Simulation summary

When the Si2H6* + F* → SiH3SiH2* + HF* step on C54-structured TiSi2(131) with Si/Ti termination, Miller indices referred to axes a < b < c is calculated with rev-vdW-DF2, the Si-H separation at the saddle point for the dissociating bond is 2.20 Å, the d(H–F) at the transition state for the incipient bond is 1.13 Å, the ν‡ (magnitude of the imaginary frequency, fixed slab) is 509 cm-1, the q_Bader(ads) at the TS is -0.99 e and the ΔZPE‡ (forward) is -0.06 eV.